CH3C(CH2)OH adsorbed on Ir(111) by optB88-vdW//rev-vdW-DF2 (remark: the same calculation in rev-vdW-DF2 missed its lab check) => adsorption energy, with more negative values meaning stronger binding -1.53 eV, formation energy relative to CH4(g), H2O(g) and H2(g) 1.78 eV
SiH4 on AlN(0001) carrying F at a 3:4 ratio to the top Al atoms, molecular adsorption, coverage 1.00 nm⁻² by RPBE-D3//r2SCAN+rVV10 (remark: not checked against measurements; the slab has an unscreened polarization field; a bond of the surface opens) => Ead (negative values indicate attraction to the surface) -0.79 eV
pyridine adsorbed on hydroxylated bixbyite Y2O3(111), with 3.1 bridging OH per nm², molecular adsorption, coverage 0.52 nm⁻² by RPBE-D3//r2SCAN+rVV10 (remark: not checked against measurements) => Ead (negative values indicate attraction to the surface) -0.93 eV
trifluoroacetylacetone (enol) adsorbed on Si(100)-(2×1), with one Cl on each dimer atom, molecular adsorption, coverage 0.85 nm⁻² by r2SCAN+rVV10 (remark: not checked against measurements) => Ead (negative values indicate attraction to the surface) -0.41 eV
N2H4 on the (110) surface of molybdenum precovered with 5.3 chlorine atoms per nm², slab cell with a surface area of 1.12 nm² by r2SCAN+rVV10//rev-vdW-DF2 (remark: the same calculation in rev-vdW-DF2 missed its lab check on clean surfaces) => adsorption energy, with more negative values meaning stronger binding -1.48 eV, ΔE_ads relative to the clean surface (positive = weaker adsorption) 0.40 eV
TiCp2Me2 adsorbed on hydroxylated α-Al2O3(0001), with 15.3 bridging OH per nm², molecular adsorption, coverage 0.73 nm⁻² by RPBE-D3//r2SCAN+rVV10 (remark: not checked against measurements) => Ead (negative values indicate attraction to the surface) -0.89 eV
RuCp2 adsorbed on β-Si3N4(0001) with 6.0 OH and 6.0 NH per nm², molecular adsorption, coverage 0.67 nm⁻² by HSE06-D3//r2SCAN+rVV10 (remark: not checked against measurements; the surface is metastable, as it has a lower form) => Ead (negative values indicate attraction to the surface) -0.67 eV
CH3OH adsorbed on the Ru(0001) surface with 1.9 preadsorbed EtCp ligands per nm², slab cell with a surface area of 1.59 nm² by r2SCAN+rVV10//rev-vdW-DF2 (remark: the same calculation in rev-vdW-DF2 missed its lab check on clean surfaces) => adsorption energy, with more negative values meaning stronger binding -0.62 eV